- pristine W(110), MoCl5 adsorbed on a full inhibitor layer of 1,2-ethanedithiol (bound by ethanedithiol → C2H4* + 2 S* + H2; 2.0 per nm²), A = 1.48 nm² per cell: r²SCAN+rVV10 shortest distance from the molecule's Mo to an inhibitor's S 2.75 Å, height of the precursor's Mo above the undisturbed layer's top heavy atom 2.5 Å, net Bader charge of the adsorbed molecule -0.66 e
- non-crystalline Al₂O₃ with 7.2 surface OH groups per square nanometer, MoCl5 adsorbed on a full inhibitor layer of benzenethiol (bound by PhSH + OH* → C6H5S* + H2O; 2.7 per nm²), A = 1.11 nm² per cell: r²SCAN+rVV10 (remark: one patch of a glass that a learned potential made; the slab has a lower form) shortest distance from the molecule's Mo to an inhibitor's S 2.45 Å, height of the precursor's Mo above the undisturbed layer's top heavy atom -2.0 Å, net Bader charge of the adsorbed molecule -0.52 e